## HN(CH3)2 surface species on a TaSi2(10-12) slab with silicon termination
rev-vdW-DF2 results
shortest interfacial N–Si bond, adsorbate N to surface Si: 2.05 angstrom
longest C-N bond length in the adsorbate: 1.49 angstrom

## β-Si3N4(0001) with NH2 and NH coverages of 6.0 and 6.0 nm⁻², etch step (*N)2ZrF2 + H2O(g) → (*N)ZrF2(OH) + *NH (H2O breaking the Zr-N back bond; once the site has reacted with 1 HF; Zr in place of the reacting Si atom; the site also has a dative bond to *NH; the site also has a dative bond to *NH2), cell area 1.50 nm²
rev-vdW-DF2//r2SCAN+rVV10 results
remark: not checked against measurements
E_ads of the reactant (negative if bound): -0.58 eV
energy change on forming the product from the separated reactants: -0.63 eV

## reaction Al(CH3CH(CH2)CH3)(Cp)* → Al(Cp)* + CH3CH(CH2)CH3* on Al-terminated θ-CuAl2(001)
harmonic transition-state theory on optB88-vdW//rev-vdW-DF2 results
remark: the same calculation in rev-vdW-DF2 missed its lab check on barriers; a bond is so stretched that an adsorbate may be little more than its pieces; the path may not begin at the reactant's pose
decadic logarithm of the forward rate coefficient in s⁻¹ at 200 °C: 9.5
decadic logarithm of the forward rate coefficient in s⁻¹ at 300 °C: 10.3
decadic logarithm of the forward rate coefficient in s⁻¹ at 400 °C: 10.8

## reaction Ru(cyclo[C(CHCH3)CHCHCHCH])* → Ru* + cyclo[C(CHCH3)CHCHCHCH]* on Al-terminated RuAl(100) precovered with 7.4 Al per nm², supercell area of 1.07 nm²
harmonic transition-state theory on rev-vdW-DF2 results
remark: this method missed its lab check on clean surfaces' barriers; an adsorbed state may be short-lived; a lower path, on which other bonds change too, may exist; only an estimate, as no saddle converged
log10 of the backward rate constant in site⁻¹ s⁻¹ at 300 °C and unit coverages: 4.8

## an O vacancy with added NH near the interface of amorphous HfO2 on amorphous In2O3, 0.0 Å into the amorphous HfO2 from interface 1
HISS results
remark: one site in one model; a metastable level in HSE06; the same calculation in HSE06 missed its lab check
+1/0 CTL referenced to the VBM of amorphous In2O3: 1.28 eV

## initially bare monoclinic HfO2(-111), after replacing 10.7 O per nm² by 2 F each, 1.31 nm² cell
r2SCAN+rVV10 results
remark: a rebuilt layer, which a real surface needn't reach
back bonds broken per computational cell: 1

## antipolar orthorhombic (Pbca) HfO2 with Si on 6.25% of the cation sites, with the dopants filling adjacent cation planes in turn, normal to the polar phase's c axis, unstrained Hf30Si2O64 supercell
r2SCAN+rVV10 results
effective coordination of Si atoms: 4.4
d_mean(Si), bond length: 1.700 angstrom
effective coordination of Hf atoms: 6.7
d_mean(Hf), bond length: 2.128 angstrom
effective coordination of O atoms: 3.2
d_mean(O), bond length: 2.080 angstrom

## zinc-blende ZnSe in F-43m, Mg dopant on a Zn site (MgZn), atoms exchanged with reservoirs of the pure elements
r2SCAN with HSE06 band edges results
remark: not checked against measurements
formation energy ΔE_f with the Fermi level at the center of the bandgap: -1.12 eV
defect charge state q (E_F at midgap): 0.00 e

## elementary step CHNH* + * → HCN* + H* on Ru(0001)
r2SCAN+rVV10//rev-vdW-DF2 results
remark: not checked against measurements
reaction energy at infinite separation of the adsorbed species: -0.15 eV

## the gas-phase protolysis NbI5 + CH3OH → Nb(CH3O)I4 + HI
ωB97M-V//ωB97X-D3(BJ) results
remark: this method missed its lab check on transition metals' reaction enthalpies
ΔH of reaction at 298 K: -61.3 kJ/mol
Gibbs free energy of reaction at 100 °C and 1 bar: -58.0 kJ/mol
Gibbs free energy of reaction at 200 °C and 1 bar: -57.2 kJ/mol
Gibbs free energy of reaction at 300 °C and 1 bar: -56.5 kJ/mol
Gibbs free energy of reaction at 400 °C and 1 bar: -56.0 kJ/mol

## clean (110) surface of tungsten, inhibitor layer of FC6H4NH2 (bound by FC6H4NH2 → C6H5NF* + ½ H2), surface cell area 1.48 nm²
RPBE//r2SCAN+rVV10 results
remark: r2SCAN+rVV10 missed its lab check on layers' densities and losses
areal density at saturation (limit: no sites left, or further molecules bound more than 2.0 eV less strongly than the first): 2.7 molecules per nm²

## TiN in Fm-3m, Ar at a vacancy trap on the N sublattice, Ar adjacent to 6 Ti and 12 N, E_f(vacancy) included, reference states: Ar gas for the solute, pure N for the removed atom
PBEsol on rescaled r2SCAN geometries results
remark: not checked against measurements
solution energy without ZPE correction: 10.66 eV
energy of solution corrected for zero-point vibrations using r2SCAN frequencies: 10.71 eV

## amorphous indium gallium zinc oxide with an atomic ratio of In:Ga:Zn = 1:2:1, O atom (neighbours Ga at 1.86 Å (which has 5 O), Zn at 1.96 Å (4 O), In at 2.29 Å (5 O); H at 2.18 Å; 2.18 Å from the defect) at interstitial H (charge 0; as H on metal; nearest metals Zn at 1.9 Å, Ga at 2.7 Å, Ga at 3.0 Å, Ga at 3.2 Å and Zn at 3.4 Å)
r2SCAN results
remark: a learned potential made the glass; the structure isn't a minimum in HSE06; this form is never the stable one in HSE06
integrated s spin density within the atom's PAW sphere: 0.008 electrons
atomic p spin population (PAW sphere): 0.139 electrons

## c-[CCCH2CH2CH(O)CHCH2CH2]* + O* → c-[CCCH2CH2CCH(O)CH2CH2]* + OH* on Ir(211)
rev-vdW-DF2 results
remark: a lower path, on which other bonds change too, may exist; a much lower path may exist
C-H bond length in the transition state (breaking bond): 1.47 angstrom
d(H–O) at the transition state for the incipient bond: 1.19 angstrom
imaginary frequency of the transition state (magnitude, rigid slab): 1371 cm^-1
net Bader charge on the adsorbate in the activated complex: -1.20 e
ZPE difference between transition state and initial state: -0.18 eV

## the intermediate in the aqueous cleavage of the Ga-N bond of Ga(OH)2(H2O)-NHGa(OH)2(H2O) (a cluster model of GaN) by F⁻, 3 further explicit waters, etchant at 1 mol/L, a path on which the metal first binds the new group; at this point: with the bond whole and a new group other than water on the metal
ωB97M-V/SMD//B3LYP-D4 results
Ga–N(leaving group) Wiberg bond index: 0.56
intrinsic atomic orbital partial charge on the central gallium atom: 1.40 e
intrinsic atomic orbital (IAO) charge of the departing nitrogen: -0.95 e
Wiberg bond order (WBO) of the new gallium–fluorine bond: 0.57

## hydroxylated hexagonal La2O3(0001), with 10.0 OH per nm², etch step *La + *OH + HBr(g) → *La-Br + H2O(g) (HBr turning OH into H2O), 1.20 nm² supercell
transition-state theory on r2SCAN+rVV10 results
remark: not checked against measurements; a higher saddle may lie on the way; a lower path may exist; the products lie above the transition state; the saddle covers only a later part of the step; the saddle may be that of another motion; the surface has many forms, and lower ones may exist; the surface is metastable, as it has a lower form
log10 of the rate constant in reciprocal seconds for surmounting the barrier from the start of the path, at 25 °C: -0.3
log10 of the rate constant in reciprocal seconds for surmounting the barrier from the start of the path, at 250 °C: 5.4
log10 of the rate constant in reciprocal seconds for surmounting the barrier from the start of the path, at 600 °C: 8.5

## AlN:In (33.3 cat%), layered hexagonal structure with the layers fixed flat, epitaxially strained to the (0001) plane of the wurtzite phase at +3% biaxial strain, single Al32In16N48 SQS
r2SCAN+rVV10 results
remark: the same calculation in HSE06 missed its lab check
calculated energy band gap (counting any defect levels): 2.02 eV

## oxygen interstitial defect in a-Ga-Zn-O, Ga/Zn = 1/2, at a site where it rests at charge 0 as a peroxide ion, with O bonded to Zn at 1.97 Å, Zn at 2.04 Å, Zn at 2.20 Å, and O bonded to Zn at 2.01 Å, Ga at 2.20 Å, Zn at 2.50 Å, Fermi level at the conduction band minimum, against ½O2
r2SCAN results
remark: a learned potential made the glass; not checked against measurements, and a related check on crystals missed; one site in one model
formation energy of the defect in the 0 charge state: 0.27 eV

## octafluorocyclobutane adsorbed on bare rutile TiO2(110), molecularly adsorbed at 0.87 per nm²
RPBE-D3//r2SCAN+rVV10 results
remark: not checked against measurements; depends on the slab's thickness
adsorption energy E_ads (negative = exothermic): -0.27 eV

## low-density amorphous InGaZnO4 (4.75 g/cm³), Zn atom (bonded to 3 O and 1 H; to 4 O without the defect; 1.79 Å from the defect) at an O vacancy holding one H (charge +1; as H on metal; the missing O was bonded to 1 In, 1 Ga and 1 Zn; nearest metals Zn at 1.8 Å, Ga at 2.2 Å, In at 2.2 Å, Ga at 3.2 Å and Zn at 3.7 Å)
r2SCAN results
remark: not checked against measurements; a learned potential made the glass; without the cell's charged background, about 0.2 eV higher per unit of positive charge; with the core hole its sign may differ
initial-state chemical shift of the Zn 1s binding energy from its mean in the defect-free film: 0.58 eV
change in the atom's initial-state Zn 1s binding energy on introducing the defect: 1.09 eV

## gaseous SeCl(SMe), name: chloro(methanethiolato)selenium
binary-encounter-Bethe (BEB) theory on Hartree-Fock orbitals with an ωB97M-V threshold results
remark: not checked against measurements
electron-impact total ionization cross section (TICS) at 10 eV: 0.212 Å²
electron-impact total ionization cross section (TICS) at 12 eV: 0.937 Å²
electron-impact total ionization cross section (TICS) at 15 eV: 2.59 Å²
electron-impact total ionization cross section (TICS) at 20 eV: 5.81 Å²
electron-impact total ionization cross section (TICS) at 30 eV: 10.0 Å²
electron-impact total ionization cross section (TICS) at 50 eV: 13.1 Å²

## (101)-oriented α-cristobalite SiO2 with 4.9 single surface silanol groups per square nanometer, etch step (*O)2SiF2 + CH2F2(g) → (*O)SiF3 + *OCH2F (CH2F2 breaking the Si-O back bond; once the site has reacted with 1 HF), cell area 1.63 nm²
HSE06-D3(BJ)//r2SCAN+rVV10 results
remark: r2SCAN+rVV10 missed its lab check on barriers
activation energy from the adsorbed state: 2.55 eV
relative TS energy (separated reactants = 0): 2.25 eV
reverse activation barrier: 2.24 eV
ΔE‡_overall (maximum of E_j − E_i with state j after state i): 2.55 eV

## Si–N bond-breaking reaction between H3PO4 and Si(NH2)2-NH in the Si3N4 model ring Si(NH2)2NH(SiH2NH) under aqueous conditions, 3 additional explicit water molecules, 1 M etchant, associative mechanism
LC-ωPBE-D3(BJ)/SMD//B3LYP-D4 results
remark: this method missed its lab check
relative Gibbs energy of the pre-reactive complex (25 °C, separated reactants as zero): -8.0 kJ/mol
G_rel of the 1st TS (forming Si–O bond, 25 °C, zero at separated reactants): 6.3 kJ/mol
ΔG of the first intermediate (adduct) vs. separated reactants at 25 °C: -39.3 kJ/mol
Gibbs free energy of the second intermediate (adduct) relative to the separated reactants at 25 °C: -97.4 kJ/mol
ΔG‡ for Si-N bond cleavage via TS3 measured from the separated reactants at 25 °C: -92.7 kJ/mol
relative Gibbs energy of the post-reaction complex (25 °C, separated reactants as zero): -170.0 kJ/mol

## wurtzite GaN alloyed with Be and Sn at 8.33% and 8.33% of the cation sites, respectively, fully relaxed Ga40Be4Sn4N48 supercell, one special quasi-random structure
r2SCAN results
remark: not checked against measurements
open-circuit LA velocity along c, v_L^D: 7.93 km s⁻¹